Within RPA@r2SCAN, Heusler AlAu₂Sc is found to have a heat of formation of -0.69 eV/atom.

lead cadmium tin selenide (Pb₂CdSnSe₄) [P2/m] was studied in mBEEF, where its heat of formation equals -0.45 eV/atom.

Within PBEsol, sodium lead tin chloride (Na₂PbSnCl₆) [R3] is found to have a heat of formation of -1.41 eV/atom.

Within LDA, GaLaOS₂ [Pbcm] (remark: doubtful: it includes the strain energy of another functional's geometry) is found to have a heat of formation of -2.10 eV/atom.

zinc tin telluride (Zn₂SnTe₄) [I4̄] was studied in PBEsol, where its heat of formation equals -0.25 eV/atom.

Within LDA, ordered Fe₃Al₀.₅Ga₀.₅Si₂ [I4/mmm] (remark: doubtful: it includes the strain energy of another functional's geometry) is found to have a heat of formation of -0.59 eV/atom.

Within r2SCAN, ordered CdPbSe₀.₅Te₁.₅ [R3m] is found to have a heat of formation of -0.46 eV/atom.

strontium calcium bismuth iodide (SrCaBiI) [R3m] was studied in HSE06, where its heat of formation equals -1.36 eV/atom.

Within MACE-MPA-0 (machine-learned potential), ZnYSbO [R3̄m] is found to have a heat of formation of -1.65 eV/atom.

Rb₂SeCl₆ [Fm3̄m] was studied in r2SCAN+SOC, where its heat of formation equals -1.33 eV/atom.

Within rev-vdW-DF2, MoPt2Au2 [P-3m1] is found to have a heat of formation of -0.09 eV/atom.

Ni₅AsTe₂ [I4/mmm] was studied in r2SCAN (remark: doubtful: it includes the strain energy of another functional's geometry), where its heat of formation equals -0.19 eV/atom.

Sn₃TaS₅Se₃ [Pm] was studied in HSE06 (remark: doubtful: it includes the strain energy of another functional's geometry), where its heat of formation equals -0.51 eV/atom.

Within PBEsol, ZnNa₂GeCl₆ [R3] is found to have a heat of formation of -1.32 eV/atom.

Within SCAN, Ta₂GeB [P6₃/mmc] is found to have a heat of formation of -0.50 eV/atom.

the Ta-Au compound Ta₂Au [P4/nmm] was studied in vdW-DF-cx (remark: doubtful: it includes the strain energy of another functional's geometry), where its heat of formation equals -0.13 eV/atom.

platinum selenide (PtSe) [P4₂/mmc] was studied in PET-OMAD-S (machine-learned potential), where its heat of formation equals -0.27 eV/atom.

Ti₂CN₄ [P3̄m1] was studied in RPA@r2SCAN, where its heat of formation equals -0.79 eV/atom.

Within r2SCAN, strontium germanide (SrGe₂) [I4₁/amd] is found to have a heat of formation of -0.54 eV/atom.

ordered Rb₀.₅Na₀.₅MgAs [P4mm] was studied in optB88-vdW, where its heat of formation equals -0.76 eV/atom.

CaB₂Se₄ [Cccm] was studied in PBEsol, where its heat of formation equals -0.66 eV/atom.

Cu₂AuAgCa₂Si₄ [C222] was studied in mBEEF, where its heat of formation equals -0.38 eV/atom.

Within PBEsol, niobium nickel silicide (Nb₂NiSi₂) [P4/mbm] is found to have a heat of formation of -0.61 eV/atom.

WNi4 [I4/mmm] was studied in PBEsol, where its heat of formation equals 0.04 eV/atom.

Within optB88-vdW, the Zr-Pd-Zn compound Zr₄PdZn [P4/mmm] is found to have a heat of formation of -0.37 eV/atom.

Within vdW-DF2, titanium ruthenium iridium silicide (Ti₄RuIrSi₄) [C2/m] is found to have a heat of formation of -0.51 eV/atom.

the Ta-Pt compound TaPt₂ [I4/mmm] was studied in PET-OMat-S (machine-learned potential), where its heat of formation equals -0.76 eV/atom.

GaAl3N2P2 [P3m1] was studied in LDA, where its heat of formation equals -0.67 eV/atom.

the La-Ir-Rh compound LaIr₃Rh₂ [P6/mmm] was studied in HSE06 (remark: doubtful: it includes the strain energy of another functional's geometry), where its heat of formation equals -0.39 eV/atom.

the Hf-Cu-Ag compound Hf₃Cu₂Ag [Cmm2] was studied in PET-MAD-S 1.6 (machine-learned potential), where its heat of formation equals -0.11 eV/atom.

Within PET-OMAD-S (machine-learned potential), the Lu-Sc-Zn-In compound LuSc₃Zn₂In₂ [I4mm] is found to have a heat of formation of -0.44 eV/atom.

Within PBEsol, potassium mercury antimonide (K₄HgSb₂) [R3̄m] is found to have a heat of formation of -0.43 eV/atom.